DFT results

Ru/Ru(10-15), supercell area of 1.35 nm² / rev-vdW-DF2 (remark: lies above a mixture of thinner and denser layers in rev-vdW-DF2) / WF at 3.0 per nm² 4.89 eV / mean Bader charge per adsorbate at 3.0 per nm² -0.08 e / WF at 11.8 per nm² 5.00 eV / mean Bader charge per adsorbate at 11.8 per nm² -0.04 e / WF at 14.8 per nm² 4.79 eV / mean Bader charge per adsorbate at 14.8 per nm² -0.04 e
AlCl adlayer on the Mo(111) surface, supercell area of 1.2 nm² / rev-vdW-DF2 (remark: at best metastable in rev-vdW-DF2) / WF at 0.8 per nm² 4.47 eV / mean Bader charge per adsorbate at 0.8 per nm² 0.03 e
Si-terminated CoSi2(111) with an adlayer of OH, supercell area of 1.12 nm² / rev-vdW-DF2 (remark: the surface itself rearranges; lies above a mixture of thinner and denser layers in rev-vdW-DF2; the thin slab's top layer has slid) / WF at 5.4 per nm² 4.79 eV / mean Bader charge per adsorbate at 5.4 per nm² -0.80 e / WF at 8.1 per nm² 4.70 eV / mean Bader charge per adsorbate at 8.1 per nm² -0.80 e / WF at 9.9 per nm² 4.72 eV / mean Bader charge per adsorbate at 9.9 per nm² -0.79 e
Cu (space group Fm-3m), free-standing 0.63 nm diameter [110] nanowire, 7 atoms per repeat / RPBE on rescaled r2SCAN geometries (remark: this method missed its lab check on elements' work functions) / work function Φ 4.29 eV
layer of atomically adsorbed carbon on the (110) face of tetragonal MoSi2 terminated by molybdenum and silicon, supercell area of 1.25 nm² / rev-vdW-DF2 (remark: the surface itself rearranges; at best metastable in rev-vdW-DF2; may be far too high, as forms that rebuild the surface were set aside) / WF at 9.6 per nm² 5.36 eV / mean Bader charge per adsorbate at 9.6 per nm² -2.04 e
an adlayer of SiF on Ir(211), 1.09 nm² cell / rev-vdW-DF2 (remark: at best metastable in rev-vdW-DF2) / WF at 11.9 per nm² 6.19 eV / mean Bader charge per adsorbate at 11.9 per nm² 0.93 e
rearranged form of bare C54-TiSi2(001), after adsorbing 3.8 Cl per nm², 1.57 nm² supercell / rev-vdW-DF2//r2SCAN+rVV10 (remark: a rebuilt layer, which a real surface needn't reach) / Φ 5.55 eV / ΔΦ relative to the unmodified surface 0.97 eV
B adlayer on the W(110) surface, supercell area of 1.14 nm² / rev-vdW-DF2 / WF at 14.9 per nm² 5.69 eV / mean Bader charge per adsorbate at 14.9 per nm² -0.36 e / WF at 16.7 per nm² 5.82 eV / mean Bader charge per adsorbate at 16.7 per nm² -0.33 e / WF at 23.7 per nm² 5.61 eV / mean Bader charge per adsorbate at 23.7 per nm² -0.28 e